rVV10 run on MgIn₂SiO₆ [R3] (remark: doubtful: it includes the strain energy of another functional's geometry) finished: ΔHf = -2.23 eV atom⁻¹
PET-OMAD-S (machine-learned potential) run on CaMgPd2Ga2 [P-3m1] finished: ΔHf = -0.68 eV atom⁻¹
DFT-LDA run on Li₂MgGeS₂Se₂ [C2] finished: ΔHf = -1.01 eV atom⁻¹
SOGGA run on HgCd3ZnTe5 [R3m] finished: ΔHf = -0.28 eV atom⁻¹
HSE06 hybrid DFT run on ordered Mg₀.₆Zn₀.₄O [I4/mmm] (remark: doubtful: it includes the strain energy of another functional's geometry) finished: ΔHf = -2.28 eV atom⁻¹
WC run on SrAg₂S₂ [P3̄m1] finished: ΔHf = -1.00 eV atom⁻¹
PET-OMAD-S (machine-learned potential) run on Ag₃BiS₄ [I4̄2m] finished: ΔHf = -0.04 eV atom⁻¹
optB88-vdW run on PbHg2ZnS4 [I-42m] finished: ΔHf = -0.67 eV atom⁻¹
OFR2 run on KY₂NbO₆ [R3] finished: ΔHf = -3.10 eV atom⁻¹
vdW-DF-C09 run on Ru₃Rh₂Pt [P3m1] (remark: doubtful: it includes the strain energy of another functional's geometry) finished: ΔHf = 0.04 eV atom⁻¹
HSE06 hybrid DFT run on V₅Pd [Cmmm] finished: ΔHf = -0.14 eV atom⁻¹
DFT (PBEsol) run on Li₃Lu₂ScPt₃Sn₃ [Imm2] finished: ΔHf = -0.95 eV atom⁻¹
vdW-DF run on Pb₂GeSSe₂ [Imm2] finished: ΔHf = -0.59 eV atom⁻¹
PET-OMat-S (machine-learned potential) run on CaSi₂Al₂ [P4/nmm] finished: ΔHf = -0.17 eV atom⁻¹
HSE06 hybrid DFT run on ordered InP₀.₇₅As₀.₂₅ [P3m1] finished: ΔHf = -0.33 eV atom⁻¹
SevenNet-0 (machine-learned potential) run on Ge₇STe₆ [R3̄m] finished: ΔHf = -0.11 eV atom⁻¹